BeSr₂O₃ [Cmce, orthorhombic] was studied in r2SCAN, where its electron band mass equals 0.65 m₀.

Within r2SCAN, from the optical spectrum, L12 Pt3Zn [Pm-3m] is found to have a Drude plasma frequency of 6.59 eV.

α-MnS [Fm-3m] was studied in r2SCAN, averaged at 300 K, where its ⟨mh*⟩ equals 0.44 m₀.

Within PBEsol, BePdLi [P4/nmm, tetragonal] is found to have a ΔHf of -0.3 eV atom⁻¹.

K2NiF4-type MgK₂F₄ was studied in r2SCAN+rVV10 (remark: without LO-TO splitting), where its maximum zone-center phonon frequency (no LO-TO splitting) equals 514 cm-1.

SnTi₂B [P6₃/mmc, hexagonal] was studied in r2SCAN, where its ΔHf equals -0.6 eV atom⁻¹.

Within PBEsol, Reuss's bound at 300 K, Al₂ZnS₄ [I4̄2m, tetragonal] is found to have a BR (300 K, PBEsol) of 48 GPa.

Bi₃Te₄I [R3m, rhombohedral] was studied in HSE06+D3, where its calculated minimum vertical gap between the valence and conduction bands equals 0.92 eV, its theoretical density equals 7.78 g/cc and its formation energy with respect to competing phases equals 3 meV atom⁻¹.

GaLiRb₂F₆ [R3̄m, rhombohedral] was studied in r2SCAN, of the electrons alone, at long wavelengths, where its refractive index n equals 1.464 and its birefringence Δn equals 0.001.

Within PBEsol, Cu₃S₂ [P4̄2₁m, tetragonal] is found to have a ΔHf of -0.2 eV atom⁻¹.

UBa₂O₂I₂F₄ [I4/mmm, tetragonal] was studied in r2SCAN, where its ΔHf equals -3.3 eV atom⁻¹.

CaS₂C₂N₂ [P4₂/nmc, tetragonal] was studied in r2SCAN+rVV10, where its formation energy with respect to competing phases equals 271 meV atom⁻¹.